Simulation summary

ZrNi5 (C2/m) was studied in DFT-PBEsol, where its theoretical bandgap equals 0.00 eV. Measurements on ZrNi5 (AuBe5 type, F-43m) find a band gap of 0 eV (a metal, no gap).